Calculated properties

* monoclinic CoFeGe2O6 in C2/c, no. 15: r²SCAN+U (remark: without LO-TO splitting) top zone-centre optical mode 819 cm⁻¹
* MnAlSi in Pnma: DFT (r2SCAN) (remark: without LO-TO splitting) top zone-centre optical mode 520 cm⁻¹
* rhombohedral MgMn(CO3)2 in R-3, no. 148: r²SCAN+U (remark: without LO-TO splitting) top zone-centre optical mode 1443 cm⁻¹
* monoclinic FeSeS in P2_1/c, no. 14: DFT (r2SCAN) (remark: without LO-TO splitting) top zone-centre optical mode 396 cm⁻¹